DFT results

monoclinic B6P5N (Cm), +4.5% shear strain between [100] and [010] | GFN1-xTB (tight binding) | calculated smallest direct gap 2.205 eV
rhombohedral InScO3 (R3c), on the lattice of GaScO3 | PBEsol | calculated smallest direct gap 3.547 eV
monoclinic BiTeI (P2_1/c) | rev-vdW-DF2 | calculated smallest direct gap 1.004 eV [experiment: BiTeI (P-3m1): band gap = 0.38 eV]
SnSi2O6 (C2) | AM05 | calculated smallest direct gap 3.540 eV
orthorhombic PbSnSSe (Amm2) | GW (G₀W₀@PBE) (remark: doubtful: the step to a band edge, which was taken from another method's bands, may not hold here) | calculated smallest direct gap 1.040 eV
monoclinic ordered Mg0.25Cd0.5Zn0.25O (Pm), +3.6% biaxial strain in the (001) plane, other dimensions held | LAK | calculated smallest direct gap 1.080 eV
rhombohedral ordered Ge0.4Si0.6 (R3m), +3% biaxial strain in the (0001) plane | B3LYP | calculated smallest direct gap 1.298 eV
tetragonal Sr6GeN2S (P4/mmm) | r2SCAN0 | calculated smallest direct gap 1.447 eV